Simulation summary

cubic AlRu (Pm-3m), adsorbed O* on the (110) facet, unreconstructed, with the step along [1-11], on the vicinal (5 4 -1) surface with terraces 10.9 Å wide, one O per 10.3 Å of step, with O at the step, bonded to 1 Al of the step's foot, 1 Ru of the terrace, 1 Ru of the step's foot and 1 Ru of the step's edge; DFT (PBEsol); vertical distance above the unrelaxed step edge -0.88 Å; signed horizontal distance from the ideal, unrelaxed step edge (downhill positive) 1.96 Å; shortest O-Al interatomic distance 1.87 Å